First-principles data

Within r2SCAN, V2Ni2Rh (space group C2/m) is found to have an average Bader volume of V of 9.9 Å³, an average Bader volume of Ni of 12.3 Å³ and an average Bader volume of Rh of 16.6 Å³.